Simulation summary

Compound  Space group  Functional  Result
SbBiSe2Te  R3m  r2SCAN+D3(BJ)  volume 29.8 Å³ per atom
petedunnite (CaZnSi₂O₆)  -  GGA-PBEsol  hole mass (harmonic mean over directions) 2.394 m_e